[r2SCAN] Si(110), with one H on each top Si atom, then modified (H replaced by F: 2.4 per nm²), recoil ejection of SiF from the surface, kick along the outward normal to the group SiF as a whole, which has 3 Si-Si bonds to the surface and whose Si lies 1.31 Å below the highest atom, 1.25 nm² cell at 0 K (remark: Bader's method divides the host's own bonds unreliably): Bader partial charge on the recoil silicon atom before it is kicked = 0.71 e, pre-recoil average Bader net charge of the silicon atoms bonded to it = 0.48 e